Crystal & Case & Method & Remark & Shift of the highest occupied level from its position in the polar Pca2_1 film, using anion alignment [eV] & E_CBM − E_CBM(polar Pca21 film), aligned at the anions [eV] \\
\hline
Gd-doped antipolar orthorhombic Pbca Hf0.5Zr0.5O2 with 12.5% Gd on the cation sites and 3.12% charge-compensating O vacancies on the O sites & clamped to the polar phase's (111) plane at -2% biaxial strain, in its own lowest orientation, one quasi-random Hf14Zr14Gd4O62 cell & HSE06 on r2SCAN+rVV10 geometries & not checked against measurements; 4f levels left out & -0.06 & 0.06 \\
polar orthorhombic (Pca21) HfO2 with Y on 6.25% of the cation sites and Nb on 6.25% of the cation sites & clamped to the polar phase's (001) plane at -2% biaxial strain, in its own lowest orientation, one quasi-random Hf28Y2Nb2O64 cell & HSE06 on r2SCAN+rVV10 geometries & not checked against measurements & -0.05 & -0.08 \\
In-doped antipolar orthorhombic Pbca HfO2 with 6.25% In on the cation sites and 1.56% charge-compensating O vacancies on the O sites & clamped to the polar phase's (111) plane at 0% biaxial strain, in its own lowest orientation, one quasi-random Hf30In2O63 cell & HSE06 on r2SCAN+rVV10 geometries & not checked against measurements & -0.11 & 0.11 \\